First-principles data

compound & symmetry & system & method & remark & formation energy [eV atom⁻¹] \\
\hline
WMo3S6Se2 & Imm2 & - & r2SCAN+D3(BJ) & - & -0.95 \\
Hf-Pd-Sn compound HfPd$_{6}$Sn & P4/mmm & - & vdW-DF2 & doubtful: it includes the strain energy of another functional's geometry & -0.40 \\
orthorhombic Zr₄MoCN₄ & Imm2, No. 44 & - & N12 & doubtful: it includes the strain energy of another functional's geometry & -1.27 \\
FrRb2TaTe4 & P-42c & P222 order with 33% unlike pairs & PET-MAD-S 1.6 (machine-learned potential) & - & -0.96 \\
B$_{2}$GaO$_{6}$Y & R$\bar{3}$ & - & DFT-PBEsol & - & -2.71 \\
lead magnesium sulfide (PbMg$_{2}$S$_{3}$) & P3m1 & - & DFT-r2SCAN & - & -1.21 \\
uranium cobalt arsenide (UCoAs$_{2}$) & P4/nmm & - & DFT-PBEsol & - & -0.55 \\
barium strontium yttrium oxide (BaSrY$_{2}$O$_{5}$) & P$\bar{1}$ & P-1 order with 100% unlike pairs & SevenNet-l3i5+D3(BJ) (machine-learned potential) & - & -3.19 \\
CaMnWO6 & P312 & - & WC & doubtful: it includes the strain energy of another functional's geometry & -2.32 \\
CdSrCrSnO6 & F-43m & - & GAM & - & -1.46 \\
AgCdLiSe$_{4}$Si & I$\bar{4}$ & - & DFT-PBEsol & - & -0.56 \\
Ga$_{2}$STe$_{2}$ & R$\bar{3}$m & - & r2SCAN+rVV10 & - & -0.28 \\
O$_{5}$SeSn$_{2}$ & P$\bar{4}$2$_{1}$c & - & DFT-PBEsol & - & -1.04 \\
barium ruthenium magnesium nitride (Ba$_{2}$RuMgN) & P4/mmm & - & DFT (LDA) & doubtful: it includes the strain energy of another functional's geometry & -0.29 \\
W-Co-Cu compound WCo$_{4}$Cu & F$\bar{4}$3m & - & SevenNet-l3i5 (machine-learned potential) & - & 0.02 \\
Ni-Ag compound NiAg$_{7}$ & I4/mmm & - & MACE-MPA-0 (machine-learned potential) & - & 0.09 \\
AsBiK$_{6}$ & P$\bar{6}$m2 & - & TPSS & doubtful: it includes the strain energy of another functional's geometry & -0.36 \\
Bi$_{2}$Cu$_{2}$O$_{4}$Se$_{2}$Zr & I4/mmm & - & MACE-MPA-0 (machine-learned potential) & doubtful: it includes the strain energy of another functional's geometry & -1.41 \\
S$_{5}$TeW$_{2}$Zr & P3m1 & - & rVV10 & - & -0.87 \\
AlCu$_{2}$In$_{5}$P$_{4}$S$_{4}$ & I$\bar{4}$2m & - & DFT-PBEsol & - & -0.39 \\
plutonium germanide (PuGe$_{3}$) & Pm$\bar{3}$m & - & DFT-r2SCAN & not the ground state & -0.42 \\
Sc2GeAt2 & R-3m & - & rev-vdW-DF2 & - & -1.10 \\
As$_{2}$Ni$_{4}$Sb$_{2}$Zr$_{3}$ & I$\bar{4}$2m & - & MACE-MPA-0 (machine-learned potential) & - & -0.62 \\
potassium rhodium bromide (KRhBr$_{6}$) & R$\bar{3}$ & - & DFT-r2SCAN & - & -0.80 \\